Computed values

Within rev-vdW-DF2, CH2CH* on Si-terminated HfSi(210) (cell axes b < c < a) is found to have a shortest C-Si distance (adsorbate C, surface Si) of 1.90 angstrom, a shortest C-Hf distance (adsorbate C, surface Hf) of 2.34 angstrom, a shortest H-Hf distance (adsorbate H, surface Hf) of 2.18 angstrom, a maximum C-H bond length within the adsorbate of 1.14 angstrom and a C–C bond distance in the adsorbate of 1.45 angstrom.

Within rev-vdW-DF2, C adsorbed on the Si-terminated (112) surface of tetragonal WSi2 with 4.8 preadsorbed Cl atoms per nm² (supercell area of 1.24 nm²) is found to have a shortest C-Si distance (adsorbate C, surface Si) of 1.82 angstrom and a shortest C-W distance (adsorbate C, surface W) of 2.03 angstrom.

Within rev-vdW-DF2, CH3 adsorbed on Si-terminated tetragonal MoSi2(112) precovered with 4.0 PF3 per nm² (1.24 nm² cell) (remark: the surface itself rearranges; the layer rearranges into a lower form than its reference; an adsorbed state may be short-lived; the layer has a lower arrangement that the search missed; the search may have missed a lower arrangement of the layer) is found to have a shortest C-Si distance (adsorbate C, surface Si) of 1.90 angstrom and a length of the C–H bond in the adsorbed state of 1.10 angstrom.

CH2 adsorbed on Co/Si-terminated CoSi(100) precovered with 6.8 CH3 per nm² (1.17 nm² cell) was studied in rev-vdW-DF2 (remark: the layer rearranges into a higher form than its reference, and a lower one may exist), where its shortest C-Si distance (adsorbate C, surface Si) equals 1.84 angstrom, its shortest C-Co distance (adsorbate C, surface Co) equals 1.96 angstrom and its length of the C–H bond in the adsorbed state equals 1.10 angstrom.